Simulation summary

Ru(0001) (clean) vs. a-SiO2 (4.1 OH nm⁻²), initial uptake of AlCl3 after the inhibitor (dimethylamino)trimethylsilane (100 Pa; a layer with a one-molecule gap in each cell wherever it stays), precursor pressure of 10 Pa by transition-state theory on r²SCAN+rVV10 (no better than guessing on published processes) (remark: this method missed its lab check on sticking probabilities; first steps on ideal surfaces, not a film's selectivity; one patch of a glass that a learned potential made; the reference surface relaxed to a lower form; the slab has a lower form; this approach missed its lab check on selectivity; uptake on Ru(0001) may be too high; uptake on SiO2 may be too high) → base-10 logarithm of the uptake rate on Ru(0001) relative to SiO2 at 150 °C 0.0, base-10 logarithm of the uptake rate on Ru(0001) relative to SiO2 at 250 °C 0.0